Computed values

the gas-phase reaction AlMe2(NEt2) → AlMe2 + NEt2 | PBE0-D3(BJ) | Al-N distance to the leaving ligand in the reactant: 1.782 Å | total Wiberg-Mayer bond order to the leaving ligand: 0.93 | relaxed force constant of the bond that breaks: 368 N/m | Bader charge on the leaving ligand in the reactant: -0.80 e | electronic dissociation energy to unrelaxed fragments: 402 kJ/mol
gas-phase reaction AlCl2(NHiPr) → AlCl2 + NHiPr | PBE0-D3(BJ) | Al-N distance to the leaving ligand in the reactant: 1.746 Å | total Wiberg-Mayer bond order to the leaving ligand: 0.94 | relaxed force constant of the bond that breaks: 429 N/m | Bader charge on the leaving ligand in the reactant: -0.77 e | electronic dissociation energy to unrelaxed fragments: 418 kJ/mol
gas-phase reaction AlCl3(NH2Me) → AlCl3 + MeNH2 | PBE0-D3(BJ) | Al-N distance to the leaving ligand in the reactant: 1.986 Å | total Wiberg-Mayer bond order to the leaving ligand: 0.41 | relaxed force constant of the bond that breaks: 154 N/m | Bader charge on the leaving ligand in the reactant: 0.04 e | electronic dissociation energy to unrelaxed fragments: 218 kJ/mol
gas-phase reaction AlH3(NH2Me) → AlH3 + MeNH2 | PBE0-D3(BJ) | Al-N distance to the leaving ligand in the reactant: 2.045 Å | total Wiberg-Mayer bond order to the leaving ligand: 0.43 | relaxed force constant of the bond that breaks: 119 N/m | Bader charge on the leaving ligand in the reactant: 0.02 e | electronic dissociation energy to unrelaxed fragments: 159 kJ/mol
the gas-phase reaction Al(NiPr2)3 → Al(NiPr2)2 + NiPr2 | PBE0-D3(BJ) | Al-N distance to the leaving ligand in the reactant: 1.805 Å | total Wiberg-Mayer bond order to the leaving ligand: 0.80 | relaxed force constant of the bond that breaks: 327 N/m | Bader charge on the leaving ligand in the reactant: -0.82 e | electronic dissociation energy to unrelaxed fragments: 379 kJ/mol
gas-phase reaction AlCl2(NiPr2) → AlCl2 + NiPr2 | PBE0-D3(BJ) | Al-N distance to the leaving ligand in the reactant: 1.758 Å | total Wiberg-Mayer bond order to the leaving ligand: 0.94 | relaxed force constant of the bond that breaks: 407 N/m | Bader charge on the leaving ligand in the reactant: -0.76 e | electronic dissociation energy to unrelaxed fragments: 391 kJ/mol
gas-phase reaction AlMe2(NiPr2) → AlMe2 + NiPr2 | PBE0-D3(BJ) | Al-N distance to the leaving ligand in the reactant: 1.788 Å | total Wiberg-Mayer bond order to the leaving ligand: 0.94 | relaxed force constant of the bond that breaks: 357 N/m | Bader charge on the leaving ligand in the reactant: -0.80 e | electronic dissociation energy to unrelaxed fragments: 397 kJ/mol
gas-phase reaction AlH2(NiPr2) → AlH2 + NiPr2 | PBE0-D3(BJ) | Al-N distance to the leaving ligand in the reactant: 1.776 Å | total Wiberg-Mayer bond order to the leaving ligand: 1.00 | relaxed force constant of the bond that breaks: 378 N/m | Bader charge on the leaving ligand in the reactant: -0.78 e | electronic dissociation energy to unrelaxed fragments: 400 kJ/mol
gas-phase reaction AlBr3(py) → AlBr3 + pyridine, py: pyridine | PBE0-D3(BJ) | Al-N distance to the leaving ligand in the reactant: 1.984 Å | total Wiberg-Mayer bond order to the leaving ligand: 0.44 | relaxed force constant of the bond that breaks: 155 N/m | Bader charge on the leaving ligand in the reactant: 0.02 e | electronic dissociation energy to unrelaxed fragments: 215 kJ/mol
gas-phase reaction AlMe2Cl(NMe3) → AlMe2Cl + NMe3 | PBE0-D3(BJ) | Al-N distance to the leaving ligand in the reactant: 2.062 Å | total Wiberg-Mayer bond order to the leaving ligand: 0.39 | relaxed force constant of the bond that breaks: 112 N/m | Bader charge on the leaving ligand in the reactant: 0.02 e | electronic dissociation energy to unrelaxed fragments: 177 kJ/mol
gas-phase reaction AlEt3(NH3) → AlEt3 + NH3 | PBE0-D3(BJ) | Al-N distance to the leaving ligand in the reactant: 2.071 Å | total Wiberg-Mayer bond order to the leaving ligand: 0.40 | relaxed force constant of the bond that breaks: 99 N/m | Bader charge on the leaving ligand in the reactant: 0.02 e | electronic dissociation energy to unrelaxed fragments: 132 kJ/mol
gas-phase reaction AlCl2(NHtBu) → AlCl2 + NHtBu | PBE0-D3(BJ) | Al-N distance to the leaving ligand in the reactant: 1.749 Å | total Wiberg-Mayer bond order to the leaving ligand: 0.95 | relaxed force constant of the bond that breaks: 419 N/m | Bader charge on the leaving ligand in the reactant: -0.77 e | electronic dissociation energy to unrelaxed fragments: 412 kJ/mol
gas-phase reaction AlCl2(NCO) → AlCl2 + NCO | PBE0-D3(BJ) | Al-N distance to the leaving ligand in the reactant: 1.741 Å | total Wiberg-Mayer bond order to the leaving ligand: 0.75 | relaxed force constant of the bond that breaks: 417 N/m | Bader charge on the leaving ligand in the reactant: -0.84 e | electronic dissociation energy to unrelaxed fragments: 501 kJ/mol
gas-phase reaction AlCl3(NCMe) → AlCl3 + MeCN, NCMe: acetonitrile | PBE0-D3(BJ) | Al-N distance to the leaving ligand in the reactant: 1.969 Å | total Wiberg-Mayer bond order to the leaving ligand: 0.43 | relaxed force constant of the bond that breaks: 134 N/m | Bader charge on the leaving ligand in the reactant: 0.02 e | electronic dissociation energy to unrelaxed fragments: 157 kJ/mol
gas-phase reaction AlMe3(py) → AlMe3 + pyridine, py: pyridine | PBE0-D3(BJ) | Al-N distance to the leaving ligand in the reactant: 2.057 Å | total Wiberg-Mayer bond order to the leaving ligand: 0.41 | relaxed force constant of the bond that breaks: 107 N/m | Bader charge on the leaving ligand in the reactant: 0.01 e | electronic dissociation energy to unrelaxed fragments: 140 kJ/mol